Computed values

Experimentally, CeVO3 (perovskite, Pnma) has a density of 6.69 g/cm³ (from unit-cell volume). According to r2SCAN+U, cerium(III) vanadium(III) oxide (CeVO3) in P2_1/c has a shear modulus of 85.9 GPa, a Young's modulus of 222 GPa, a Poisson ratio of 0.30, a density of 6.60 g/cm³, a hydrostatic bulk modulus of 180 GPa and a universal anisotropy index of 0.18.
According to r2SCAN, Ti8PdZn3 in P4/mmm has a shear modulus of 58.6 GPa, a Young's modulus of 153 GPa, a Poisson ratio of 0.30, a density of 5.91 g/cm³, a hydrostatic bulk modulus of 128 GPa and a universal anisotropy index of 3.1.
At the r2SCAN level, CoNi2 in I4/mmm shows a shear modulus of 102 GPa, a Young's modulus of 265 GPa, a Poisson ratio of 0.30, a density of 9.24 g/cm³, a hydrostatic bulk modulus of 224 GPa and a universal anisotropy index of 1.8.
According to r2SCAN, LaFe6Sn6 in P6/mmm has a shear modulus of 55.3 GPa, a Young's modulus of 139 GPa, a Poisson ratio of 0.26, a density of 8.29 g/cm³, a hydrostatic bulk modulus of 94.1 GPa and a universal anisotropy index of 0.41.